When intermetallic HfTiPt3Ni3 [Fmmm] is calculated with r²SCAN, the electronic density of states near the Fermi level (within about 0.4 eV) is 0.459 states/eV per atom.